According to r2SCAN+rVV10, KCuPuTe3 in Cmcm has a conduction-band density-of-states effective mass of 11 m0, an effective conduction band density of states (300 K) of 9.6e+20 cm⁻³, an energy separation to the next conduction band of the same spin of 0.00 eV, a hole effective mass of 2.3 m0, a hole DOS mass mdh of 5.0 m0 and a VB effective density of states at 300 K of 2.8e+20 cm⁻³.

According to r2SCAN+U, Ca3MnO4 in Pmmm has a conduction-band density-of-states effective mass of 0.90 m0, an effective conduction band density of states (300 K) of 2.1e+19 cm⁻³, an energy separation to the next conduction band of the same spin of 0.08 eV, a hole effective mass of 3.6 m0, a hole DOS mass mdh of 5.7 m0 and a VB effective density of states at 300 K of 3.5e+20 cm⁻³.